Simulation summary

C18H34Ge4S2 (space group P-1) was studied in r²SCAN+rVV10, where its electron mass (along a) equals 2.2 m_e and its electron mass (at 6° from the normal to the ac plane) equals 12 m_e.

Within r2SCAN meta-GGA, ZrO(SO4) (space group Pnma) is found to have an electron mass (along b) of 0.46 m_e, an electron mass (along c) of 9.1 m_e and an electron mass (along a) of 10 m_e.

SrCaZnSbAs (space group Cmc21) was studied in r²SCAN+rVV10, where its electron mass (along c) equals 0.44 m_e, its electron mass (along a) equals 0.50 m_e and its electron mass (along b) equals 1.8 m_e.

Rb2Li2US4 (space group C2/m) was studied in r²SCAN+rVV10, where its electron mass (at 5° from a) equals 16 m_e and its electron mass (at 5° from the normal to the ab plane) equals 45 m_e.

Within r2SCAN meta-GGA, cupric selenate (CuSeO<sub>4</sub>) (space group P2<sub>1</sub>/m) is found to have an electron mass (along a) of 5.5 m_e, an electron mass (along b) of 12 m_e and an electron mass (normal to the ab plane) of 13 m_e.

C<sub>6</sub>H<sub>10</sub>CdCl<sub>4</sub>N<sub>2</sub> (space group P2<sub>1</sub>/c) was studied in r²SCAN+rVV10, where its electron mass (at 8° from c) equals 0.79 m_e, its electron mass (along b) equals 0.95 m_e and its electron mass (at 8° from the normal to the bc plane) equals 2.9 m_e.

Ca4 I2 Te3 (space group C2/m) was studied in r²SCAN+rVV10, where its electron mass (along b) equals 0.29 m_e, its electron mass (at 16° from a) equals 0.45 m_e and its electron mass (at 16° from the normal to the ab plane) equals 1.8 m_e.

Within r2SCAN meta-GGA, Cu1 Li2 O4 Sc1 (space group I-4m2) is found to have an electron mass (in the ab plane) of 0.44 m_e.

Within r²SCAN+U, MgMn4O8 (space group R-3m) is found to have an electron mass (in the ab plane) of 2.5 m_e.

Cd1 Mg1 O4 Pt1 (space group Imma) was studied in r2SCAN meta-GGA, where its electron mass (along a) equals 0.43 m_e, its electron mass (along c) equals 0.44 m_e and its electron mass (along b) equals 0.61 m_e.

Rb2AgAu3I8 (space group C2/c) was studied in r²SCAN+rVV10, where its electron mass (at 20° from [101]) equals 0.34 m_e, its electron mass (at 5° from [10−1]) equals 1.9 m_e and its electron mass (along b) equals 4.2 m_e.

Within r2SCAN meta-GGA, NASICON-type LZP (space group R-3c) is found to have an electron mass (in the ab plane) of 5.4 m_e and an electron mass (along c) of 4.7 m_e.

Within r2SCAN meta-GGA, Dy2SiO4Se (space group Pbcm) is found to have an electron mass (along a) of 1.2 m_e, an electron mass (along c) of 1.4 m_e and an electron mass (along b) of 2.1 m_e.

C<sub>14</sub>H<sub>16</sub>N<sub>2</sub>NiO<sub>6</sub> (space group P2<sub>1</sub>/c) was studied in r²SCAN+rVV10, where its electron mass (along b) equals 2.2 m_e, its electron mass (at 11° from the normal to the bc plane) equals 3.3 m_e and its electron mass (at 11° from c) equals 7.0 m_e.

Al1 Co1 Mn1 O4 (space group P4<sub>1</sub>22) was studied in r²SCAN+U, where its electron mass (in the ab plane) equals 1.5 m_e.

Within r2SCAN meta-GGA, Cu1 K1 Mg1 S2 (space group P2/c) is found to have an electron mass (at 8° from [101]) of 0.47 m_e, an electron mass (at 14° from [10−1]) of 0.83 m_e and an electron mass (along b) of 0.98 m_e.